DFT results

Crystal  Case  Theory  Remark  Result
hexagonal La$_{2}$O$_{3}$  germanium at the lanthanum position, charge -3, atom: O with 3 La at 2.28 to 2.33 Å, 2.5 Å from the defect  r2SCAN ΔSCF  such values missed their lab check  O 1s BE shift referenced to the same crystallographic site in the pristine host -0.77 eV; O 1s core-level shift with respect to the site-averaged pristine bulk value -0.64 eV; initial-state contribution to the O 1s core-level shift relative to the same site in the perfect crystal -0.68 eV; core-hole screening component of the oxygen 1s XPS chemical shift vs. the same crystallographic site in the defect-free crystal -0.09 eV
ferroelectric orthorhombic HfO$_{2}$  pair made of an oxygen-site vacancy and silicon at the hafnium position, S = 1/2 center of charge -3 and roughly C1 symmetry, on the O site coordinated by 3 Hf at 2.10 Å on average  HSE  the electron may be partly the host's own  total spin population on the Hf atoms 0.48 electrons; total spin population on the O atoms 0.25 electrons; total spin population on the Si atoms 0.27 electrons
complex formation equilibrium [Cr(C$_{2}$H$_{8}$N$_{2}$)(H$_{2}$O)$_{4}$]³⁺ + C$_{2}$H$_{8}$N$_{2}$ ⇄ [Cr(C$_{2}$H$_{8}$N$_{2}$)$_{2}$(H$_{2}$O)$_{2}$]³⁺ + 2 H$_{2}$O in aqueous medium  ligand, in any protonation state: ethylenediamine  PBE0-D3(BJ)/SMD//B3LYP-D4 with 12 explicit outer waters  the same calculation in ωB97M-V/SMD missed its lab check; the method's mean absolute error on like measurements is 3.3 log units; a structure keeps a stray imaginary mode  common logarithm of the equilibrium binding constant at 25 °C 11.0
cubic AlAs  pair made of oxygen at the arsenic position and beryllium at the aluminum position, charge 0, C3v symmetry, local vibrational mode: the 2nd highest of 7, 2-fold degenerate  HSE06 at r2SCAN's lattice  -  harmonic vibrational frequency (64-site supercell, single k-point) 472 cm⁻¹
acetylacetonate deligation of adsorbed Al(acac)(CH$_{3}$) to Al(CH$_{3}$)* + acac* on the Rh(100) surface  acac: acetylacetonate  harmonic transition-state theory on r2SCAN+rVV10//rev-vdW-DF2  the same calculation in rev-vdW-DF2 missed its lab check on barriers  log10 of the rate constant of the forward reaction in s⁻¹ at 200 °C 0.5; log10 of the rate constant of the forward reaction in s⁻¹ at 300 °C 2.8; log10 of the rate constant of the forward reaction in s⁻¹ at 400 °C 4.4; 300 °C reverse rate constant per site at unit coverages, log10(k/s⁻¹) 7.1
a bilayer of PtSSe (S-Pt-Se from the bottom) on PtSe2 in AbC CbA stacking  sites lettered from the bottom, anions in capitals, strained to a common lattice  LDA  not checked against measurements  ΔE vs. AbC AcB stacking 132.07 meV per unit cell; interlayer separation measured between the facing planes of atoms 3.636 Å; potential step (top vacuum minus bottom vacuum) 558.0 mV
amorphous In-Ga oxide (In:Ga = 2:1)  O atom (bonded to 1 In and 2 Ga; 3.67 Å from the defect) at interstitial H (charge +1; as a hydroxyl; nearest metals Ga at 2.5 Å, In at 2.7 Å, In at 2.8 Å, Ga at 3.1 Å and In at 3.1 Å)  r²SCAN  such values missed their lab check; a learned potential made the glass; includes a lasting rearrangement of the glass  ¹⁷O QCC (C_Q) -4.65 MHz; quadrupolar asymmetry parameter η$_{Q}$ 0.63
Ni at a Σ17(530)[001] STGB of bcc Mo  Mo substitutional site, 0.5 Å off the boundary plane, 1 solute/0.87 nm²  r²SCAN  this method missed its lab check  ΔE$_{seg}$ (bulk Mo substitutional reference, negative = exothermic segregation) -1.28 eV
first transition state in the aqueous cleavage of the Si-Si bond of Si(OH)3-Si(SiH3)2GeH3 (a cluster model of SiGe) by F⁻  3 further explicit waters, etchant at 1 mol/L, associative path; at this point: Si-F forms  B3LYP-D4/C-PCM  -  distance between the central Si and the leaving Si 2.337 Å; imag. freq. (abs. value) 141 cm⁻¹; Si-F distance (forming bond) 2.233 Å; ∠(incoming group···central atom–leaving group) 80 degrees
densified glassy SiO$_{2}$  reaction Si-O + H2 → Si-H + H-O of one molecule with one Si-O bond, one bond selected for low E$_{product}$, r = 1.65 Å, θ(Si–O–Si) = 124°, nearest neighbors of attacked Si: 4 O, of leaving O: 2 Si  r2SCAN on r2SCAN+rVV10 geometries  barely checked against measurements; the glass is a bond-switching model; probably about 0.2 eV too low, to judge by coupled cluster on molecules  E(TS) − E(free molecule) − E(empty glass) 2.26 eV; activation energy relative to the molecule's lowest-energy state next to the bond 1.97 eV
the aqueous cleavage of the Si-N bond of Si(OH)3-NH2 (a cluster model of silicon nitride) by NH3  3 further explicit waters, etchant at 1 mol/L, associative path  ωB97M-V/C-PCM//B3LYP-D4  this method missed its lab check; the change with temperature is unreliable; ωB97M-V's Si-N barriers are far below those from measured etch rates  log10(k$_{Eyring}$/s⁻¹) per bond at 80 °C with 1 mol/L etchant 2.5
the aqueous cleavage of the Si-O bond of Si(CH3)3-OH (a cluster model of a low-k organosilicate) by acid hydrolysis with H3O⁺  3 further explicit waters, etchant at 1 mol/L, direct path with no adduct  ωB97M-V/SMD//B3LYP-D4  this method missed its lab check; the change with temperature is unreliable; a lower path may exist; probably too high, as the hydronium must stay beside the bond  Gibbs free energy barrier at 80 °C (largest rise from the reactants or any preceding minimum) 74.7 kJ/mol; log10(k$_{Eyring}$/s⁻¹) per bond at 80 °C with 1 mol/L etchant 1.8; Gibbs free energy barrier at 160 °C (largest rise from the reactants or any preceding minimum) 86.0 kJ/mol; log10(k$_{Eyring}$/s⁻¹) per bond at 160 °C with 1 mol/L etchant 2.6
Fe monomer at an A step (square microfacet) on Ru(0001)  -  GGA-PBEsol  the same calculation in r2SCAN+rVV10 missed its lab check on metal adatoms  ΔE$_{ads}$ at the bottom of the step, from the free atom (negative for exothermic adsorption) -5.743 eV
Si$_{2}$N$_{2}$O  recoiling Si atom, sinoite structure, c < b < a, PKA with 3 N and 1 O nearest neighbours, 200 atoms at 0 K, launch direction [-0.32 1 -0.84] lying 36° from the nearest bond, closest pass 1.0 Å to the O atom 3.6 Å ahead  r2SCAN molecular dynamics  -  peak kinetic energy of the most energetic secondary recoil for a primary recoil of 74 eV 9.4 eV; peak kinetic energy of the most energetic secondary recoil for a primary recoil of 88.7 eV 10.7 eV; peak kinetic energy of the most energetic secondary recoil for a primary recoil of 97.2 eV 11.3 eV; peak kinetic energy of the most energetic secondary recoil for a primary recoil of 106 eV 10.7 eV
the aqueous cleavage of the Si-O bond of Si(CH3)2(OH)-OSiH3 (a cluster model of a low-k organosilicate) by two HF  3 further explicit waters, etchant at 1 mol/L, its parts already together, associative path  ωB97M-V/C-PCM//B3LYP-D4  this method missed its lab check  Gibbs free energy barrier at 25 °C (largest rise from the reactants or any preceding minimum) 80.5 kJ/mol; log10 of the Eyring rate constant per bond (s⁻¹) at 25 °C and 1 M preassociated etchant -1.3
wurtzite AlN  pair made of a nitrogen-site vacancy and zinc at the aluminum position, charge +2, atom: Al with 4 N at 1.82 to 2.22 Å and 1 Al at 2.64 Å, 2.6 Å from the defect  r2SCAN ΔSCF  such values missed their lab check, which had only other elements  ΔE$_{B}$(Al 2p) relative to the perfect crystal 1.39 eV; Al 2p initial-state CLS vs. defect-free bulk 1.38 eV; final-state term of the Al 2p CLS (referenced to the defect-free bulk) 0.01 eV